Computed values

Compound, Space group, Theory, Calculated band gap [eV]
CuF2MoO3, P2_1/m, r²SCAN+U, 2.8
1111-type AsCaFFe, -, HSE06 hybrid DFT, 1.1
Y3Au2In2 intermetallic, Cmmm, r2SCAN meta-GGA, 0.0
Au7Zn2Al intermetallic, P3m1, HSE06 hybrid DFT, 0.0